Relaxed structures from a DFT study of NH2 adsorbed on bare Ni(100)

They can include metastable forms and reference structures, such as a clean host or a free molecule. Learned potentials proposed many of the starting structures, and made any amorphous part.

A slab (H2NNi64, net moment 48.5 μB), relaxed in r2SCAN+rVV10 with the first 32 atoms held:
67
Lattice="9.8011 0 0 0 9.8011 0 0 0 22" pbc="T T F"
Ni 1.225 1.225 5
Ni 3.675 1.225 5
Ni 6.126 1.225 5
Ni 8.576 1.225 5
Ni 1.225 3.675 5
Ni 3.675 3.675 5
Ni 6.126 3.675 5
Ni 8.576 3.675 5
Ni 1.225 6.126 5
Ni 3.675 6.126 5
Ni 6.126 6.126 5
Ni 8.576 6.126 5
Ni 1.225 8.576 5
Ni 3.675 8.576 5
Ni 6.126 8.576 5
Ni 8.576 8.576 5
Ni 0 0 6.733
Ni 2.45 0 6.733
Ni 4.901 0 6.733
Ni 7.351 0 6.733
Ni 0 2.45 6.733
Ni 2.45 2.45 6.733
Ni 4.901 2.45 6.733
Ni 7.351 2.45 6.733
Ni 0 4.901 6.733
Ni 2.45 4.901 6.733
Ni 4.901 4.901 6.733
Ni 7.351 4.901 6.733
Ni 0 7.351 6.733
Ni 2.45 7.351 6.733
Ni 4.901 7.351 6.733
Ni 7.351 7.351 6.733
Ni 1.225 1.225 8.498
Ni 3.669 1.225 8.477
Ni 6.126 1.226 8.489
Ni 8.582 1.225 8.477
Ni 1.225 3.676 8.501
Ni 3.687 3.682 8.502
Ni 6.126 3.685 8.525
Ni 8.565 3.682 8.502
Ni 1.225 6.125 8.501
Ni 3.687 6.119 8.503
Ni 6.126 6.116 8.525
Ni 8.564 6.119 8.503
Ni 1.225 8.576 8.499
Ni 3.669 8.576 8.478
Ni 6.126 8.575 8.489
Ni 8.582 8.576 8.479
Ni 4.889 2.417 10.147
Ni 7.363 2.417 10.147
Ni 4.889 7.384 10.147
Ni 7.362 7.384 10.147
Ni 2.457 0.001 10.162
Ni 4.9 0.001 10.16
Ni 7.351 0 10.16
Ni 9.794 0.001 10.162
Ni 2.454 2.452 10.158
Ni 9.798 2.453 10.159
Ni 2.452 4.9 10.168
Ni 9.8 4.901 10.168
Ni 2.454 7.349 10.159
Ni 9.798 7.348 10.159
Ni 4.862 4.9 10.312
Ni 7.39 4.9 10.312
N 6.126 4.897 11.742
H 6.127 4.076 12.341
H 6.127 5.718 12.342

A slab (H2NNi64, net moment 48.5 μB), relaxed in r2SCAN+rVV10 with the first 32 atoms held:
67
Lattice="9.8011 0 0 0 9.8011 0 0 0 22" pbc="T T F"
Ni 1.225 1.225 5
Ni 3.675 1.225 5
Ni 6.126 1.225 5
Ni 8.576 1.225 5
Ni 1.225 3.675 5
Ni 3.675 3.675 5
Ni 6.126 3.675 5
Ni 8.576 3.675 5
Ni 1.225 6.126 5
Ni 3.675 6.126 5
Ni 6.126 6.126 5
Ni 8.576 6.126 5
Ni 1.225 8.576 5
Ni 3.675 8.576 5
Ni 6.126 8.576 5
Ni 8.576 8.576 5
Ni 0 0 6.733
Ni 2.45 0 6.733
Ni 4.901 0 6.733
Ni 7.351 0 6.733
Ni 0 2.45 6.733
Ni 2.45 2.45 6.733
Ni 4.901 2.45 6.733
Ni 7.351 2.45 6.733
Ni 0 4.901 6.733
Ni 2.45 4.901 6.733
Ni 4.901 4.901 6.733
Ni 7.351 4.901 6.733
Ni 0 7.351 6.733
Ni 2.45 7.351 6.733
Ni 4.901 7.351 6.733
Ni 7.351 7.351 6.733
Ni 1.225 1.225 8.499
Ni 3.669 1.225 8.478
Ni 6.126 1.226 8.489
Ni 8.582 1.225 8.479
Ni 1.225 3.676 8.501
Ni 3.687 3.682 8.501
Ni 6.126 3.685 8.524
Ni 8.565 3.682 8.502
Ni 1.225 6.125 8.502
Ni 3.687 6.119 8.501
Ni 6.126 6.116 8.525
Ni 8.565 6.119 8.502
Ni 1.225 8.576 8.499
Ni 3.669 8.576 8.478
Ni 6.126 8.575 8.489
Ni 8.582 8.576 8.479
Ni 4.889 2.417 10.147
Ni 7.362 2.417 10.147
Ni 4.889 7.384 10.147
Ni 7.362 7.384 10.148
Ni 2.458 0 10.163
Ni 4.9 0 10.16
Ni 7.351 0 10.16
Ni 9.794 0 10.163
Ni 2.454 2.453 10.159
Ni 9.797 2.453 10.159
Ni 2.452 4.901 10.168
Ni 9.799 4.901 10.168
Ni 2.454 7.348 10.159
Ni 9.797 7.348 10.159
Ni 4.861 4.901 10.311
Ni 7.39 4.901 10.311
N 6.125 4.901 11.741
H 6.125 4.08 12.34
H 6.125 5.722 12.34

A slab (H2NNi64, net moment 48.5 μB), relaxed in r2SCAN+rVV10 with the first 32 atoms held:
67
Lattice="9.8011 0 0 0 9.8011 0 0 0 22" pbc="T T F"
Ni 1.225 1.225 5
Ni 3.675 1.225 5
Ni 6.126 1.225 5
Ni 8.576 1.225 5
Ni 1.225 3.675 5
Ni 3.675 3.675 5
Ni 6.126 3.675 5
Ni 8.576 3.675 5
Ni 1.225 6.126 5
Ni 3.675 6.126 5
Ni 6.126 6.126 5
Ni 8.576 6.126 5
Ni 1.225 8.576 5
Ni 3.675 8.576 5
Ni 6.126 8.576 5
Ni 8.576 8.576 5
Ni 0 0 6.733
Ni 2.45 0 6.733
Ni 4.901 0 6.733
Ni 7.351 0 6.733
Ni 0 2.45 6.733
Ni 2.45 2.45 6.733
Ni 4.901 2.45 6.733
Ni 7.351 2.45 6.733
Ni 0 4.901 6.733
Ni 2.45 4.901 6.733
Ni 4.901 4.901 6.733
Ni 7.351 4.901 6.733
Ni 0 7.351 6.733
Ni 2.45 7.351 6.733
Ni 4.901 7.351 6.733
Ni 7.351 7.351 6.733
Ni 1.225 1.225 8.5
Ni 3.676 1.225 8.503
Ni 6.125 1.225 8.503
Ni 8.576 1.225 8.5
Ni 1.225 3.669 8.478
Ni 3.683 3.687 8.502
Ni 6.119 3.687 8.503
Ni 8.576 3.669 8.477
Ni 1.227 6.126 8.488
Ni 3.686 6.126 8.524
Ni 6.116 6.126 8.524
Ni 8.575 6.126 8.487
Ni 1.225 8.583 8.478
Ni 3.683 8.565 8.502
Ni 6.119 8.565 8.503
Ni 8.576 8.583 8.478
Ni 2.417 4.889 10.147
Ni 7.384 4.889 10.147
Ni 2.417 7.362 10.147
Ni 7.384 7.362 10.147
Ni 0 2.458 10.163
Ni 2.453 2.455 10.159
Ni 4.901 2.452 10.169
Ni 7.349 2.455 10.159
Ni 0 4.901 10.159
Ni 0 7.351 10.159
Ni 0 9.794 10.163
Ni 2.452 9.797 10.159
Ni 4.901 9.799 10.169
Ni 7.349 9.797 10.159
Ni 4.901 4.862 10.31
Ni 4.901 7.39 10.31
N 4.902 6.126 11.74
H 4.081 6.125 12.339
H 5.723 6.125 12.338

A slab (H2NNi64, net moment 40.2 μB), relaxed in rev-vdW-DF2 with the first 32 atoms held:
67
Lattice="9.8913 0 0 0 9.8913 0 0 0 22.2024" pbc="T T F"
Ni 1.236 1.236 5.046
Ni 3.709 1.236 5.046
Ni 6.182 1.236 5.046
Ni 8.655 1.236 5.046
Ni 1.236 3.709 5.046
Ni 3.709 3.709 5.046
Ni 6.182 3.709 5.046
Ni 8.655 3.709 5.046
Ni 1.236 6.182 5.046
Ni 3.709 6.182 5.046
Ni 6.182 6.182 5.046
Ni 8.655 6.182 5.046
Ni 1.236 8.655 5.046
Ni 3.709 8.655 5.046
Ni 6.182 8.655 5.046
Ni 8.655 8.655 5.046
Ni 0 0 6.795
Ni 2.473 0 6.795
Ni 4.946 0 6.795
Ni 7.419 0 6.795
Ni 0 2.473 6.795
Ni 2.473 2.473 6.795
Ni 4.946 2.473 6.795
Ni 7.419 2.473 6.795
Ni 0 4.946 6.795
Ni 2.473 4.946 6.795
Ni 4.946 4.946 6.795
Ni 7.419 4.946 6.795
Ni 0 7.419 6.795
Ni 2.473 7.419 6.795
Ni 4.946 7.419 6.795
Ni 7.419 7.419 6.795
Ni 1.236 1.237 8.565
Ni 3.703 1.236 8.555
Ni 6.182 1.236 8.553
Ni 8.661 1.236 8.555
Ni 1.236 3.709 8.565
Ni 3.703 3.71 8.555
Ni 6.182 3.71 8.553
Ni 8.661 3.71 8.555
Ni 1.236 6.182 8.563
Ni 3.72 6.194 8.573
Ni 6.182 6.191 8.575
Ni 8.645 6.194 8.573
Ni 3.72 8.643 8.573
Ni 6.182 8.646 8.575
Ni 8.645 8.643 8.573
Ni 1.236 8.655 8.563
Ni 4.936 0.029 10.235
Ni 7.428 0.029 10.236
Ni 4.947 2.473 10.248
Ni 7.417 2.474 10.248
Ni 4.936 4.917 10.236
Ni 7.428 4.917 10.236
Ni 2.475 2.473 10.258
Ni 9.889 2.473 10.258
Ni 0.001 4.948 10.256
Ni 2.472 4.949 10.256
Ni 0.003 7.419 10.258
Ni 2.471 7.419 10.258
Ni 0.001 9.889 10.256
Ni 2.472 9.889 10.256
Ni 4.92 7.419 10.392
Ni 7.445 7.419 10.393
N 6.182 7.42 11.815
H 6.183 6.587 12.412
H 6.181 8.253 12.411

A slab (H2NNi64, net moment 40.4 μB), relaxed in vdW-DF2 with the first 32 atoms held:
67
Lattice="10.2343 0 0 0 10.2343 0 0 0 22.9724" pbc="T T F"
Ni 1.279 1.279 5.221
Ni 3.837 1.279 5.221
Ni 6.397 1.279 5.221
Ni 8.955 1.279 5.221
Ni 1.279 3.837 5.221
Ni 3.837 3.837 5.221
Ni 6.397 3.837 5.221
Ni 8.955 3.837 5.221
Ni 1.279 6.397 5.221
Ni 3.837 6.397 5.221
Ni 6.397 6.397 5.221
Ni 8.955 6.397 5.221
Ni 1.279 8.955 5.221
Ni 3.837 8.955 5.221
Ni 6.397 8.955 5.221
Ni 8.955 8.955 5.221
Ni 0 0 7.031
Ni 2.558 0 7.031
Ni 5.118 0 7.031
Ni 7.676 0 7.031
Ni 0 2.558 7.031
Ni 2.558 2.558 7.031
Ni 5.118 2.558 7.031
Ni 7.676 2.558 7.031
Ni 0 5.118 7.031
Ni 2.558 5.118 7.031
Ni 5.118 5.118 7.031
Ni 7.676 5.118 7.031
Ni 0 7.676 7.031
Ni 2.558 7.676 7.031
Ni 5.118 7.676 7.031
Ni 7.676 7.676 7.031
Ni 3.83 1.278 8.849
Ni 6.397 1.278 8.848
Ni 8.963 1.278 8.849
Ni 3.83 3.84 8.849
Ni 6.397 3.839 8.848
Ni 8.963 3.84 8.849
Ni 1.279 1.28 8.863
Ni 1.279 3.838 8.863
Ni 1.279 6.397 8.86
Ni 3.853 6.412 8.875
Ni 6.397 6.41 8.883
Ni 8.941 6.412 8.875
Ni 3.853 8.94 8.875
Ni 6.397 8.942 8.883
Ni 8.941 8.94 8.875
Ni 1.279 8.954 8.86
Ni 5.103 0.038 10.581
Ni 7.69 0.038 10.582
Ni 2.561 2.558 10.607
Ni 5.119 2.558 10.595
Ni 7.673 2.559 10.595
Ni 10.231 2.558 10.607
Ni 0.001 5.12 10.603
Ni 2.557 5.121 10.603
Ni 5.103 5.08 10.582
Ni 7.69 5.08 10.582
Ni 0.004 7.676 10.609
Ni 2.555 7.676 10.609
Ni 0.001 10.231 10.603
Ni 2.557 10.231 10.603
Ni 5.065 7.676 10.784
Ni 7.729 7.676 10.785
N 6.397 7.677 12.219
H 6.398 6.854 12.82
H 6.396 8.501 12.819

A slab (H2NNi64, net moment 43 μB), relaxed in RPBE with the first 32 atoms held:
67
Lattice="10.0491 0 0 0 10.0491 0 0 0 22.5566" pbc="T T F"
Ni 1.256 1.256 5.127
Ni 3.768 1.256 5.127
Ni 6.281 1.256 5.127
Ni 8.793 1.256 5.127
Ni 1.256 3.768 5.127
Ni 3.768 3.768 5.127
Ni 6.281 3.768 5.127
Ni 8.793 3.768 5.127
Ni 1.256 6.281 5.127
Ni 3.768 6.281 5.127
Ni 6.281 6.281 5.127
Ni 8.793 6.281 5.127
Ni 1.256 8.793 5.127
Ni 3.768 8.793 5.127
Ni 6.281 8.793 5.127
Ni 8.793 8.793 5.127
Ni 0 0 6.903
Ni 2.512 0 6.903
Ni 5.025 0 6.903
Ni 7.537 0 6.903
Ni 0 2.512 6.903
Ni 2.512 2.512 6.903
Ni 5.025 2.512 6.903
Ni 7.537 2.512 6.903
Ni 0 5.025 6.903
Ni 2.512 5.025 6.903
Ni 5.025 5.025 6.903
Ni 7.537 5.025 6.903
Ni 0 7.537 6.903
Ni 2.512 7.537 6.903
Ni 5.025 7.537 6.903
Ni 7.537 7.537 6.903
Ni 1.256 1.257 8.703
Ni 3.761 1.255 8.692
Ni 6.281 1.256 8.69
Ni 8.8 1.255 8.692
Ni 1.256 3.768 8.703
Ni 3.761 3.77 8.692
Ni 6.281 3.769 8.69
Ni 8.8 3.77 8.692
Ni 1.256 6.281 8.702
Ni 3.782 6.294 8.715
Ni 6.281 6.291 8.717
Ni 8.78 6.294 8.715
Ni 1.256 8.793 8.702
Ni 3.782 8.78 8.715
Ni 6.281 8.783 8.717
Ni 8.78 8.78 8.715
Ni 5.013 0.034 10.391
Ni 7.548 0.034 10.392
Ni 2.515 2.512 10.414
Ni 5.027 2.512 10.404
Ni 7.534 2.513 10.404
Ni 10.046 2.512 10.414
Ni 0.001 5.027 10.411
Ni 2.511 5.028 10.411
Ni 5.013 4.991 10.392
Ni 7.548 4.991 10.392
Ni 0.002 7.537 10.415
Ni 2.511 7.537 10.415
Ni 0.001 10.046 10.411
Ni 2.511 10.046 10.411
Ni 5.005 7.537 10.57
Ni 7.557 7.537 10.571
N 6.281 7.538 12.02
H 6.282 6.71 12.619
H 6.28 8.367 12.618
